## gas-phase dissociation SnMeI3 → SnMeI2 + I
r2SCAN-D4//ωB97X-D3(BJ) results
remark: not checked against measurements
energy required to break the bond at T = 0 K: 2.45 eV